Task: estimate the HSE06 result for Al$_{3}$B$_{4}$O$_{12}$Sr in R32, No. 155.
Answer: calculated minimum direct energy gap 0.31 eV

Q: What does r2SCAN give for GeHfMn in Pnma, No. 62?
A: The cell volume per atom is 16.5 Å^3/atom.

Task: estimate the r2SCAN result for gadolinium tungstate in Pba2, No. 32.
Answer: absolute value of the spin moment μ$_{S}$ at the Gd site (SOC included) 6.83 Bohr magnetons

Q: What does r2SCAN+rVV10 shifted to the HSE06 gap give for CsRbZn2As2 in P-3m1?
A: The calculated optical absorption onset relative to E$_{g}$ is 0.03 eV, the direct optical absorption onset E$_{onset}$ at 10 μm⁻¹ is 1.88 eV, the direct optical absorption coefficient α at λ = 589 nm is 15 per μm and the maximum theoretical PV efficiency for a 0.5-micrometer-thick absorber (direct absorption only) is 31.6 %.